Calculated properties

With HISS, we obtain for a neutral Vac(O) center in AlMoSr2O6 in Fm-3m (40-atom supercell) a net magnetic moment of the simulation cell (spin only) of 6 μB and a largest local magnetic moment (spin contribution) of 1.372 μB.
Calculations on Ga2RuCa in Pnma with HSE06 yield a theoretical E_g of 0.00 eV.
Calculations on Na substituting for Pb (site 5 of 5) in Pb5Sn2Se2Te5 in Cm (1 in 15) with r²SCAN yield a theoretical width of the largest electronic gap close to E_F of 0.725 eV and a theoretical HOMO-LUMO gap of 0.000 eV.
Calculations on a Na(Ti) center in L12 Al3Ti in Pm-3m (site fraction 1/8) with r²SCAN+SOC yield a density of states within about 0.4 eV of the Fermi energy of 0.452 states/eV per atom.
With LDA, we obtain for the (010) surface plane of HfGeN2O in Cc (12.3-Å-thick slab) a theoretical smallest valence-to-conduction band gap at the same k-point of 1.960 eV.
With HSE06, we obtain for CrSCl in P3m1 a magnetization M of 1.00 μB per atom.
Calculations on a neutral Vac(S) center (site 2 of 3) in Pt2S3 in R-3m (S-rich limit, 30-atom supercell) with rev-vdW-DF2 (remark: doubtful: it includes the strain energy of another functional's geometry) yield an E_form of 2.19 eV.
Calculations on a Cu(Co) center in Al4Ni3Co in C2/m (site fraction 1/4) with HSE06 yield a density of states within about 0.4 eV of the Fermi energy of 0.233 states/eV per atom, a spin polarization near E_F of -1.43 %, a net magnetic moment of the simulation cell (spin only) of 5.118 μB and a largest local magnetic moment (spin contribution) of 1.513 μB.
With HSE03, we obtain for a two-dimensional (2D) nanosheet of ZnLiCl3 in Cmc21 (2L) an IP of 8.60 eV.
With GAM, we obtain for the (100) surface plane of Ga2Ag2SSe3 in C2 (5.4-Å-thick slab) a conduction band minimum below the vacuum level of 4.35 eV.
With GGA-PBEsol, we obtain for SnCdPb2Te4 in P4mm a density of states within about 0.2 eV of the Fermi energy of 0.120 states/eV per atom.
With r²SCAN+D3(BJ), we obtain for Cs2LiAgCl4 in P4mm an E_form of -1.86 eV/atom.
Calculations on an Al(Ga) center in Ga2Mo2C in P63/mmc (site fraction 1/16) with r²SCAN+D3(BJ)-ATM yield a density of states within about 0.4 eV of the Fermi energy of 0.391 states/eV per atom.
With PET-MAD-S 1.6 (machine-learned potential), we obtain for the (001) surface plane of CaLiSb in Pnma (16.4-Å-thick slab) a γ_surf of 0.78 J/m^2.
Calculations on a neutral Vac(F) center in BiNaF6 in R-3 (32-atom supercell) with LDA yield a net magnetic moment of the simulation cell (spin only) of 1 μB and a largest local magnetic moment (spin contribution) of 0.342 μB.
With rVV10, we obtain for TaMo3Se6Te2 in Cm a density of states within about 0.4 eV of the Fermi energy of 0.415 states/eV per atom.
With r²SCAN, we obtain for a neutral W(Mo) center in MoW3TaN5 in P3m1 (40-atom cell, chemical potentials of the pure elements) (remark: doubtful: the cells may differ in a second way, such as a distortion that only some of them made, so their differences needn't come from the stated change) an E_form of 0.55 eV.
Calculations on a neutral Co vacancy in ScFeCo2C in P4/mmm (30-atom cell) with GGA-PBEsol yield a density of states within about 0.4 eV of the Fermi energy of 0.784 states/eV per atom, a spin polarization near E_F of -20.37 %, a net magnetic moment of the simulation cell (spin only) of 4.932 μB and a largest local magnetic moment (spin contribution) of 0.605 μB.
Calculations on the (110) surface plane of AuPd2Fe in P4/mmm (3.9-Å-thick slab) with GGA-PBEsol yield a γ_surf of 1.82 J/m^2.
With rMS-RPBEl, we obtain for a (100)-oriented film of Sc7Y3 (thickness ≈ 8 Å, indexed as {110} in the underlying cubic cell, Hf substituted for the outermost Sc) a vacuum work function of 2.95 eV.
With PBEsol+SOC, we obtain for the (001) surface plane of TiHoGe in P4/nmm (7.6-Å-thick slab) a γ_surf of 0.68 J/m^2.
With SOGGA, we obtain for the (101) surface of Ba2LaRh in P4/nmm (4.0 Å film) (remark: doubtful: it includes the strain energy of another functional's geometry) a γ_surf of 0.61 J/m^2.
Calculations on Ga4Pd2Sc3 in P-6 with HSE06 yield an E_form of -0.91 eV/atom.
Calculations on Al12V in Im-3 with AM05 yield a density of states within about 0.4 eV of the Fermi energy of 0.540 states/eV per atom.
Calculations on Ta5VSi2 in P-4m2 with PET-OMat-S (machine-learned potential) yield an incompressibility of 189 GPa.
Calculations on the (010) surface plane of CdTlBr3 in Pnma (6.1-Å-thick slab) with HSE06 yield an IP of 7.36 eV.
Calculations on alpha-Co2Si with HSE06 yield a magnetization M of 0.65 μB per atom.
Calculations on the (001) surface plane of ScAsSe in Pnma (4.5-Å-thick slab) with TASK yield a conduction band minimum below the vacuum level of 4.73 eV.
With HSE06, we obtain for a neutral Vac(P) center in Be2MgP2 in P-3m1 (45-atom cell, chemical potentials of the pure elements) (remark: doubtful: it includes the strain energy of another functional's geometry) an E_form of 4.17 eV.
Calculations on In2BiLaO6 in Pmn21 with GGA-PBEsol yield an energy of mixing ΔE_mix (reference states: LaInO3 and BiInO3, both in space group Pnma) of 3.387 meV per atom.
With HISS, we obtain for the (110) surface plane of ZrTe2 in C2/m (10.7-Å-thick slab) a vacuum work function of 4.56 eV.
With HSEsol, we obtain for the (110) surface of MoPt3 in Pmmm (6.8 Å film) a theoretical E_g of 0.00 eV.